| crystal | space group | case | observed | functional | result |
|---|---|---|---|---|---|
| Pb8S2TeSe5 | I4/mmm | - | - | r²SCAN | volume per atom 29.5 Å³/atom |
| monoclinic Nb2CoRh | C2/m, No. 12 | - | - | HSE12s+SOC | theoretical band gap 0.00 eV |
| Ba2In3Bi2 | - | (100)-oriented film, about 12 Å thick (on the ordered crystal's own axes) | - | LDA | work function φ 3.48 eV |
| fluorite-type PtSn2 | - | Mg substitutional on Sn (Mg_Sn), 1 in 16 | - | r²SCAN | near-Fermi-level density of states (DOS, window half-width ≈ 0.4 eV) 0.281 states/eV per atom |
| monoclinic In2Al3P2As3 | C2, No. 5 | - | - | GAM | theoretical largest gap near EF 1.617 eV; theoretical E_gap (HOMO-LUMO) 1.617 eV |
| rhombohedral RuTlF6 | R-3m, No. 166 | - | - | GGA-PBEsol | unit cell dimension a 7.683 angstrom; unit-cell parameter c 7.500 angstrom; volumetric mass density 5.450 g/cc; average nearest-neighbour interatomic distance 2.000 angstrom; minimum interatomic distance 1.866 angstrom |
| CsCl-type FeSi | - | Ag substitutional on Fe (Ag_Fe), 12.5% Ag | - | LDA | spin polarization near the Fermi level 11.83 %; cell spin magnetic moment 0.916 Bohr magnetons; highest spin moment of any atom 0.504 Bohr magnetons |
| TiSi2C3 | Imm2 | - | - | HSE06 | formation enthalpy -0.18 eV per atom |
| tetragonal YPd2Sn2(100) surface | P4/nmm, No. 129 | 6.6 Å film | - | r²SCAN+SOC | near-Fermi-level density of states (DOS, window half-width ≈ 0.2 eV) 0.598 states/eV per atom |
| cubic MgHfCuZn | F-43m, No. 216 | - | - | r²SCAN | near-Fermi-level density of states (DOS, window half-width ≈ 0.2 eV) 0.370 states/eV per atom; mean Fermi velocity ⟨vF⟩ 6.755 10⁵ m/s |
| orthorhombic Pt3Ni | Pmmm, No. 47 | - | - | GGA-PBEsol | near-Fermi-level density of states (DOS, window half-width ≈ 0.4 eV) 1.575 states/eV per atom; spin polarization near the Fermi level -17.86 %; highest spin moment of any atom 0.576 Bohr magnetons |
| tetragonal Sr2GaNbO6(100) surface | I4/m, No. 87 | 8.3 Å film | - | N12 | E_vac − E_CBM 2.82 eV |
| orthorhombic CdHg3S2SeTe | Amm2, No. 38 | - | - | r²SCAN | enthalpy of mixing ΔH_mix from the Amm2 end members Cd4S2SeTe and Hg4S2SeTe 9.887 meV atom⁻¹ |
| rhombohedral AgInSe2 | R-3m, No. 166 | Co substitutional on In (Co_In), 1 in 7 | undoped AgInSe2 (chalcopyrite, I-42d): band gap = 1.24 eV (direct) | HSE06 | theoretical largest gap near EF 0.353 eV; theoretical E_gap (HOMO-LUMO) 0.353 eV |
| hexagonal HfCo6Si6(10-11) surface | P6/mmm, No. 191 | 3.7 Å film | - | GGA-PBEsol | theoretical band gap 0.00 eV |
| trigonal Hf2TaC2N(11-20) surface | P3m1, No. 156 | 8.0 Å film | - | r²SCAN+SOC | work function φ 3.32 eV |
| monoclinic Fe4Si5Ge3 | C2, No. 5 | - | - | optPBE-vdW | volume per atom 15.8 Å³/atom |
| InGaAlSb3 | P2 | Tl substituting for In, 1 in 4 | - | r²SCAN | unit cell dimension a 6.299 angstrom; b 6.320 angstrom; unit-cell parameter c 9.912 angstrom; ⟨d⟩ from the doped site to its 4 NNs 2.847 angstrom; relative change in mean atomic volume 0.441 % |
| Au2BrI | - | two-dimensional crystal | - | vdW-DF-cx | theoretical largest gap near EF 1.643 eV; theoretical E_gap (HOMO-LUMO) 1.643 eV |
| hexagonal LaNi4B | P6/mmm, No. 191 | C substitutional on B (C_B), 1 in 6 | - | HSE12s | near-Fermi-level density of states (DOS, window half-width ≈ 0.4 eV) 0.362 states/eV per atom |
| Na3As-type Na3P(10-10) surface | - | 8.5 Å film | - | r²SCAN | average nearest-neighbour interatomic distance 2.694 angstrom; vertical distance between the film's topmost and bottommost nuclei 7.321 angstrom; minimum interatomic distance 2.616 angstrom |
| Cd3Zn2S5 | Imm2 | (100) surface, 5.9 Å film | - | r²SCAN | surface formation energy 0.51 J/m^2 |
| tetragonal Y2IrSi2(100) surface | P4/mbm, No. 127 | 12.9 Å film | - | optB88-vdW | work function φ 3.17 eV |
| tetragonal ScNi2Al2 | P4/nmm, No. 129 | - | - | GGA-PBEsol | near-Fermi-level density of states (DOS, window half-width ≈ 0.4 eV) 0.669 states/eV per atom |